First-principles data

[DFT (r2SCAN)] TaNiP [Pnma]: permittivity at 633 nm (ε1) = 5.2, permittivity at 633 nm (ε2) = 19
[DFT (r2SCAN)] Ag2Au3Zn2 [C2/m]: permittivity at 633 nm (ε1) = -17, permittivity at 633 nm (ε2) = 6.5
[DFT (r2SCAN)] AgSnSe₂ [R-3m]: permittivity at 633 nm (ε1) = 11, permittivity at 633 nm (ε2) = 20
[DFT (r2SCAN)] Zr₅Ta [Cm]: permittivity at 633 nm (ε1) = -3.3, permittivity at 633 nm (ε2) = 19
[DFT (r2SCAN)] CuSeS [Pmn21]: permittivity at 633 nm (ε1) = 1.3, permittivity at 633 nm (ε2) = 2.8
[DFT (r2SCAN)] MnFe₃ [Imm2]: permittivity at 633 nm (ε1) = -1.0, permittivity at 633 nm (ε2) = 17
[DFT (r2SCAN)] SrMgPt₂Al [I-4m2]: permittivity at 633 nm (ε1) = -6.9, permittivity at 633 nm (ε2) = 13
[DFT (r2SCAN)] AgZnIn4 [P4/mmm]: permittivity at 633 nm (ε1) = -36, permittivity at 633 nm (ε2) = 20
[DFT (r2SCAN)] Zr₃CoB₇ [Cmcm]: permittivity at 633 nm (ε1) = 4.7, permittivity at 633 nm (ε2) = 19
[DFT (r2SCAN)] TaFe₂B₂ [I4/mmm]: permittivity at 633 nm (ε1) = 0.25, permittivity at 633 nm (ε2) = 22
[DFT (r2SCAN)] TaAl₁₄ [P4₂/mnm]: permittivity at 633 nm (ε1) = -29, permittivity at 633 nm (ε2) = 43
[DFT (r2SCAN)] Ba₂MgAg₃In₄ [P-4m2]: permittivity at 633 nm (ε1) = -9.5, permittivity at 633 nm (ε2) = 9.4
[DFT (r2SCAN)] Ti₅Co [Cmcm]: permittivity at 633 nm (ε1) = -1.7, permittivity at 633 nm (ε2) = 25
[DFT (r2SCAN)] Sc₄NiIr₂ [R-3m]: permittivity at 633 nm (ε1) = -3.7, permittivity at 633 nm (ε2) = 16
[DFT (r2SCAN)] La₄IrSn [C2/c]: permittivity at 633 nm (ε1) = 0.10, permittivity at 633 nm (ε2) = 21
[DFT (r2SCAN)] YPdCuZn [R3m]: permittivity at 633 nm (ε1) = -6.2, permittivity at 633 nm (ε2) = 9.3
[DFT (r2SCAN)] Pd₆PtAu₅ [Immm]: permittivity at 633 nm (ε1) = -10, permittivity at 633 nm (ε2) = 17
[DFT (r2SCAN)] Ba₃Pd₄Sn₂ [C2/m]: permittivity at 633 nm (ε1) = 0.33, permittivity at 633 nm (ε2) = 12
[DFT (r2SCAN)] Hf₂RhPt₅ [Pbam]: permittivity at 633 nm (ε1) = 11, permittivity at 633 nm (ε2) = 30
[DFT (r2SCAN)] Pd₁₂In₃Ge [P4/mmm]: permittivity at 633 nm (ε1) = -11, permittivity at 633 nm (ε2) = 32
[DFT (r2SCAN)] CaPtSi₂ [Cmcm]: permittivity at 633 nm (ε1) = -1.1, permittivity at 633 nm (ε2) = 8.2
[DFT (r2SCAN)] CsCl-type TiCu: permittivity at 633 nm (ε1) = 1.9, permittivity at 633 nm (ε2) = 14
[DFT (r2SCAN)] ScMoGa [Imma]: permittivity at 633 nm (ε1) = 1.9, permittivity at 633 nm (ε2) = 21
[DFT (r2SCAN)] LaY₂Pd [P4/mmm]: permittivity at 633 nm (ε1) = -6.2, permittivity at 633 nm (ε2) = 18
[DFT (r2SCAN)] Nb2Pt9Zn [P4/mmm]: permittivity at 633 nm (ε1) = 15, permittivity at 633 nm (ε2) = 36
[DFT (r2SCAN)] MgPd4Pt4 [I4/mmm]: permittivity at 633 nm (ε1) = -19, permittivity at 633 nm (ε2) = 18
[DFT (r2SCAN)] Ni12CuB5 [Immm]: permittivity at 633 nm (ε1) = -9.1, permittivity at 633 nm (ε2) = 22
[DFT (r2SCAN)] Sc₁₂Ni₅Al [Immm]: permittivity at 633 nm (ε1) = -3.3, permittivity at 633 nm (ε2) = 18
[r2SCAN+rVV10] BaMgAs2 [Fmm2]: permittivity at 633 nm (ε1) = 7.4, permittivity at 633 nm (ε2) = 2.9
[DFT (r2SCAN)] Y₃ZrNi₈ [R3m]: permittivity at 633 nm (ε1) = -14, permittivity at 633 nm (ε2) = 27
[DFT (r2SCAN)] Sr₂NiRh₃Sb₄ [P-4m2]: permittivity at 633 nm (ε1) = -3.1, permittivity at 633 nm (ε2) = 9.2
[DFT (r2SCAN)] BaPt [P6₃/mmc]: permittivity at 633 nm (ε1) = 2.8, permittivity at 633 nm (ε2) = 6.8